Simulation summary

1. C8 Ge3 Mo6 Ti2 V2 Zn1 in Cm, #8: r2SCAN ρ 7.42 g cm⁻³, signed distance to the hull of all other phases (positive above) 74 meV/atom, cohesive energy (E_coh) 6.09 eV/atom, density of states at the Fermi level 0.29 per eV per atom
2. B4 Hf1 V1 in Immm, #71: r2SCAN ρ 8.42 g cm⁻³, signed distance to the hull of all other phases (positive above) 77 meV/atom, cohesive energy (E_coh) 6.81 eV/atom, density of states at the Fermi level 0.26 per eV per atom
3. Rb2Si3O7 in R-3m: r2SCAN ρ 4.17 g cm⁻³, signed distance to the hull of all other phases (positive above) 96 meV/atom, cohesive energy (E_coh) 5.64 eV/atom
4. Pt6 Sn1 Te1 in I4mm, #107: r2SCAN ρ 16.70 g cm⁻³, cohesive energy (E_coh) 5.17 eV/atom, density of states at the Fermi level 0.31 per eV per atom
5. Mo13 Sn2 in I4/mmm, #139: r2SCAN ρ 9.69 g cm⁻³, cohesive energy (E_coh) 5.23 eV/atom, density of states at the Fermi level 0.546 per eV per atom
6. Al5 As1 O12 Si1 Sr4 in I-4, #82: r2SCAN ρ 3.24 g cm⁻³, signed distance to the hull of all other phases (positive above) 22 meV/atom, cohesive energy (E_coh) 6.00 eV/atom
7. C10 Hf5 Nb3 Sc2 in R-3m, #166: r2SCAN ρ 9.50 g cm⁻³, cohesive energy (E_coh) 7.68 eV/atom, density of states at the Fermi level 0.15 per eV per atom
8. Ca1 Hf3 N4 in R-3m, #166: r2SCAN+rVV10 ρ 10.81 g cm⁻³, cohesive energy (E_coh) 7.17 eV/atom, density of states at the Fermi level 0.188 per eV per atom
9. Ti3O3N2 in Cmcm: r2SCAN ρ 3.99 g cm⁻³, signed distance to the hull of all other phases (positive above) 14 meV/atom, cohesive energy (E_coh) 6.62 eV/atom
10. Al4 Re1 Ru5 Ti2 in P-3m1, #164: r2SCAN ρ 8.99 g cm⁻³, cohesive energy (E_coh) 5.92 eV/atom, density of states at the Fermi level 0.759 per eV per atom
11. La2 O4 Pb1 in R-3m, #166: r2SCAN ρ 7.68 g cm⁻³, signed distance to the hull of all other phases (positive above) 93 meV/atom, cohesive energy (E_coh) 6.06 eV/atom
12. C1 La3 Si3 Th2 in P6_3/mcm, #193: r2SCAN ρ 6.94 g cm⁻³, cohesive energy (E_coh) 5.56 eV/atom, density of states at the Fermi level 0.441 per eV per atom
13. Li1 Mg22 Tb6 in R3m, #160: r2SCAN ρ 3.47 g cm⁻³, signed distance to the hull of all other phases (positive above) 29 meV/atom, density of states at the Fermi level 0.63 per eV per atom
14. Bi8 In3 Ir1 O27 S1 Ta4 in P1, #1: HSE06 ρ 8.85 g cm⁻³
15. Hf2 N7 Sc6 in P-3m1, #164: r2SCAN ρ 6.59 g cm⁻³, signed distance to the hull of all other phases (positive above) 31 meV/atom, cohesive energy (E_coh) 6.71 eV/atom, density of states at the Fermi level 0.17 per eV per atom
16. Ba9 O27 W7 in R-3m, #166: r2SCAN ρ 8.23 g cm⁻³, signed distance to the hull of all other phases (positive above) 46 meV/atom, cohesive energy (E_coh) 6.31 eV/atom, density of states at the Fermi level 0.19 per eV per atom
17. Li7Zn4GaN6 in C222: r2SCAN ρ 4.53 g cm⁻³, signed distance to the hull of all other phases (positive above) 11 meV/atom, cohesive energy (E_coh) 3.16 eV/atom
18. Ge1 Sr1 Y1 in I4/mmm, #139: r2SCAN ρ 4.54 g cm⁻³, signed distance to the hull of all other phases (positive above) 74 meV/atom, cohesive energy (E_coh) 3.94 eV/atom, density of states at the Fermi level 0.26 per eV per atom
19. Ge1 In2 Mg1 Sb4 in I-42m, #121: r2SCAN+rVV10 ρ 5.14 g cm⁻³, signed distance to the hull of all other phases (positive above) 50 meV/atom, cohesive energy (E_coh) 2.93 eV/atom
20. Ca2 O5 Sc2 in Cmcm, #63: r2SCAN ρ 3.73 g cm⁻³, signed distance to the hull of all other phases (positive above) 34 meV/atom, cohesive energy (E_coh) 6.48 eV/atom
21. In1 K1 Mg2 O4 in P2/m, #10: r2SCAN+rVV10 ρ 4.71 g cm⁻³, signed distance to the hull of all other phases (positive above) 89 meV/atom, cohesive energy (E_coh) 4.69 eV/atom
22. Cd1 Mg1 Sb2 Sr2 Te1 in R3m, #160: r2SCAN+rVV10 ρ 5.06 g cm⁻³, signed distance to the hull of all other phases (positive above) -3 meV/atom, cohesive energy (E_coh) 3.31 eV/atom
23. AuGa15As15I in Cm: r2SCANh ρ 5.56 g cm⁻³, signed distance to the hull of all other phases (positive above) 68 meV/atom
24. F1 Mg1 Sb1 Sr1 in P4/nmm, #129: r2SCAN ρ 4.46 g cm⁻³, signed distance to the hull of all other phases (positive above) 24 meV/atom, cohesive energy (E_coh) 3.88 eV/atom
25. B8 Ti2 V1 in C2/m, #12: r2SCAN ρ 4.40 g cm⁻³, signed distance to the hull of all other phases (positive above) 67 meV/atom, cohesive energy (E_coh) 6.53 eV/atom, density of states at the Fermi level 0.30 per eV per atom
26. Cr1 O24 Sr7 Ta4 V4 in Cmm2, #35: r2SCAN+U ρ 6.56 g cm⁻³, signed distance to the hull of all other phases (positive above) 39 meV/atom
27. TlNi2GeO3(AsO4) in R-3: r2SCAN+U+rVV10 ρ 6.43 g cm⁻³, signed distance to the hull of all other phases (positive above) 23 meV/atom
28. Ba3 K1 O6 Ta1 in R-3c, #167: r2SCAN ρ 6.32 g cm⁻³, signed distance to the hull of all other phases (positive above) -37 meV/atom, cohesive energy (E_coh) 5.84 eV/atom
29. La3In2Ga3O12 in Ia-3d: r2SCAN ρ 6.39 g cm⁻³, signed distance to the hull of all other phases (positive above) -23 meV/atom, cohesive energy (E_coh) 5.67 eV/atom
30. Ta2C in P-3m1: r2SCAN ρ 14.91 g cm⁻³, signed distance to the hull of all other phases (positive above) 87 meV/atom, cohesive energy (E_coh) 8.45 eV/atom, density of states at the Fermi level 0.31 per eV per atom [observed: Ta2C (hexagonal): density 15.1 g/cm³ (298 K), cohesive energy 8.58 eV per atom (atomization energy from thermochemical data at 298 K)]
31. P2 S6 Zn2 in C2/m, #12: r2SCAN+rVV10 ρ 3.24 g cm⁻³, signed distance to the hull of all other phases (positive above) -2 meV/atom, cohesive energy (E_coh) 3.41 eV/atom [observed: density 3.207 g/cm³ (monoclinic, calculated from X-ray cell)]
32. B1 C4 P1 Si4 in R3m, #160: r2SCAN ρ 3.14 g cm⁻³, signed distance to the hull of all other phases (positive above) 59 meV/atom, cohesive energy (E_coh) 6.14 eV/atom